According to r2SCAN+rVV10, Rh lattice-matched in-plane to an Cu(100) substrate (remark: this method missed its lab check on wetting) has an energy change per atom on transferring metal from its unstrained bulk to monolayer 3 of 0.12 eV.
According to PBEsol, pseudomorphic Au on Pd(100) (remark: the same calculation in r2SCAN+rVV10 missed its lab check on wetting) has an energy change per atom on transferring metal from its unstrained bulk to monolayer 3 of 0.03 eV.
According to PBEsol, Zr lattice-matched in-plane to an Ti(0001) substrate (remark: the same calculation in r2SCAN+rVV10 missed its lab check on wetting; the slab's magnetism may be an artefact) has an energy change per atom on transferring metal from its unstrained bulk to monolayer 3 of 0.12 eV.
At the PBEsol level, Os lattice-matched in-plane to an Ti(0001) substrate (remark: the same calculation in r2SCAN+rVV10 missed its lab check on wetting; the slab's magnetism may be an artefact) shows an energy change per atom on transferring metal from its unstrained bulk to monolayer 3 of 0.13 eV.
At the rev-vdW-DF2 level, Cu lattice-matched in-plane to an Al(110) substrate (remark: the same calculation in r2SCAN+rVV10 missed its lab check on wetting; two layers have merged into one denser, buckled layer) shows an energy change per atom on transferring metal from its unstrained bulk to monolayer 3 of -0.13 eV.
At the r2SCAN+rVV10 level, Os lattice-matched in-plane to an Ag(110) substrate (remark: this method missed its lab check on wetting; two layers have merged into one denser, buckled layer) shows an energy change per atom on transferring metal from its unstrained bulk to monolayer 3 of 0.84 eV.
At the PBEsol level, a coherent epitaxial Re layer on the clean WC(0001) surface with W as the outermost substrate layer (remark: the same calculation in r2SCAN+rVV10 missed its lab check on wetting) shows an energy change per atom on transferring metal from its unstrained bulk to monolayer 3 of 0.31 eV.
According to r2SCAN+rVV10, pseudomorphic Ti on V(100) (remark: this method missed its lab check on wetting; the program warned about an electronic state; the slab's magnetism may be an artefact) has an energy change per atom on transferring metal from its unstrained bulk to monolayer 3 of 0.07 eV.
At the PBEsol level, pseudomorphic ruthenium on the bare (100) face of cubic-phase TaN (remark: the same calculation in r2SCAN+rVV10 missed its lab check on wetting; a layer relaxed to another structure in this method; includes a change of the substrate itself; a form with a torn or sheared substrate is lower; a soft, vacancy-free slab, unlike the real crystal; the slab's layers can slide, which moves energies by 0.2 eV) shows an energy change per atom on transferring metal from its unstrained bulk to monolayer 3 of 0.13 eV.
At the r2SCAN+rVV10 level, Zn lattice-matched in-plane to an Au(110) substrate (remark: this method missed its lab check on wetting; two layers have merged into one denser, buckled layer) shows an energy change per atom on transferring metal from its unstrained bulk to monolayer 3 of -0.21 eV and an energy to add 2 monolayers together from the unstrained bulk metal, per cell with one atom in each of -0.39 eV.
According to PBEsol, pseudomorphic aluminum on the bare (100) face of cubic-phase TaN (remark: the same calculation in r2SCAN+rVV10 missed its lab check on wetting; a layer relaxed to another structure in this method; a form with a torn or sheared substrate is lower; a soft, vacancy-free slab, unlike the real crystal; the slab's layers can slide, which moves energies by 0.2 eV) has an energy change per atom on transferring metal from its unstrained bulk to monolayer 3 of 0.14 eV.
At the RPBE level, Co lattice-matched in-plane to an Pd(110) substrate (remark: the same calculation in r2SCAN+rVV10 missed its lab check on wetting; the slab's magnetism may be an artefact; two layers have merged into one denser, buckled layer) shows an energy change per atom on transferring metal from its unstrained bulk to monolayer 3 of -0.32 eV.
According to PBEsol, Pb lattice-matched in-plane to an Zr(0001) substrate (remark: the same calculation in r2SCAN+rVV10 missed its lab check on wetting; a layer relaxed to another structure in this method) has an energy change per atom on transferring metal from its unstrained bulk to monolayer 3 of 0.09 eV.
At the rev-vdW-DF2 level, Ni lattice-matched in-plane to an Al(110) substrate (remark: the same calculation in r2SCAN+rVV10 missed its lab check on wetting; two layers have merged into one denser, buckled layer; includes a change of the substrate itself; a form with a torn or sheared substrate is lower) shows an energy change per atom on transferring metal from its unstrained bulk to monolayer 3 of -0.29 eV and an energy to add 3 monolayers together from the unstrained bulk metal, per cell with one atom in each of -0.05 eV.
At the rev-vdW-DF2 level, Os lattice-matched in-plane to an Au(110) substrate (remark: the same calculation in r2SCAN+rVV10 missed its lab check on wetting; two layers have merged into one denser, buckled layer) shows an energy change per atom on transferring metal from its unstrained bulk to monolayer 3 of 0.52 eV.
According to PBEsol, Cu lattice-matched in-plane to an Ni(100) substrate (remark: the same calculation in r2SCAN+rVV10 missed its lab check on wetting; the program warned about an electronic state) has an energy change per atom on transferring metal from its unstrained bulk to monolayer 3 of 0.00 eV.
At the rev-vdW-DF2 level, a coherent epitaxial Fe layer on the clean TiN(111) surface with Ti as the outermost substrate layer (remark: the same calculation in r2SCAN+rVV10 missed its lab check on wetting; the slab's magnetism may be an artefact) shows an energy change per atom on transferring metal from its unstrained bulk to monolayer 3 of 0.56 eV.
At the PBEsol level, Co lattice-matched in-plane to an V(110) substrate (remark: the same calculation in r2SCAN+rVV10 missed its lab check on wetting; a layer relaxed to another structure in this method) shows an energy change per atom on transferring metal from its unstrained bulk to monolayer 3 of 0.19 eV.
According to rev-vdW-DF2, pseudomorphic W on monolayer WSe2 (remark: the same calculation in r2SCAN+rVV10 missed its lab check on wetting) has an energy change per atom on transferring metal from its unstrained bulk to monolayer 3 of 1.51 eV.